Computed values

We ran LAK with a full core hole on r2SCAN geometries on a hydroxyl's O at interstitial H (charge +1) in amorphous In-Ga-Zn-O (In:Ga:Zn = 1:3:2) (remark: such values missed their lab check; a learned potential made the glass; some sites include a lasting rearrangement of the glass) and found that its defect-induced shift of the O K-edge XANES centroid for the same atom (mean of the 3 sites with 1 In + 1 Zn coordination) is 0.65 eV and its defect-induced shift of the O K-edge XANES centroid for the same atom (mean of the 5 sites with 1 In + 2 Zn coordination) is 0.91 eV.

We ran r2SCAN with half a core hole on the O atom (of those within 4 Å) whose 1s level changes most at an O vacancy (charge +2) in amorphous In-Zn oxide (In:Zn = 1:1) (remark: such values missed their lab check; a learned potential made the glass; some sites aren't minima in HSE06; some sites include a lasting rearrangement of the glass) and found that its defect-induced shift of the O K-edge XANES centroid for the same atom (mean of the 8 sites with 3 In + 1 Zn coordination) is -0.19 eV and its defect-induced shift of the O K-edge XANES centroid for the same atom (mean of the 6 sites with 1 In + 3 Zn coordination) is -0.03 eV.

When the O atom (of those within 4 Å) whose 1s level changes most at an O vacancy (charge 0) in amorphous indium zinc oxide with an atomic In:Zn ratio of 1:5 is calculated with r2SCAN with half a core hole (remark: such values missed their lab check; a learned potential made the glass; some sites may ionize in a larger cell; some sites include a lasting rearrangement of the glass), the shift of the intensity-weighted mean energy of the oxygen K-edge absorption from the same atom's defect-free value, averaged across 24 sites is -0.12 eV, the shift in the centre of gravity of the O K-edge absorption with respect to the same atom in the absence of the defect, minimum across 24 sites is -0.65 eV, the shift in the center of gravity of the O K-edge absorption spectrum relative to the same atom in the defect-free structure, highest value among 24 sites is 0.35 eV, the 1σ(ΔE_centroid) for O K-edge absorption over 24 sites is 0.26 eV, the defect-induced shift of the O K-edge XANES centroid for the same atom (mean of the 9 sites with 1 In + 3 Zn coordination) is -0.13 eV and the O K-edge XAS centroid shift versus the same atom in the defect-free cell, averaged over 8 sites with 4 Zn neighbours is -0.11 eV.